DFT results

An O vacancy with added N (charge +1; 0.2 Å into the amorphous HfO2 from the interface; nearest its centre are N at 0.0 Å, O at 1.5 Å and Ga at 1.9 Å) in a stack of amorphous HfO2 on amorphous InGaZn4O7 was studied in PBEsol on HSE06 geometries (remark: atoms' shifts narrowly missed their lab check; one small model of the interface), where its defect-induced initial-state O 1s core-level shift for one atom 1.5 Å from the defect center equals 2.40 eV, its defect-induced initial-state Ga 2p core-level shift for one atom 1.9 Å from the defect center equals 0.16 eV, its defect-induced initial-state Zn 2p core-level shift for one atom 2.1 Å from the defect center equals 0.33 eV, its defect-induced initial-state Hf 4f core-level shift for one atom 2.3 Å from the defect center equals 0.18 eV, its defect-induced initial-state O 1s core-level shift for one atom 2.8 Å from the defect center equals 0.28 eV and its defect-induced initial-state Hf 4f core-level shift for one atom 2.9 Å from the defect center equals 0.50 eV.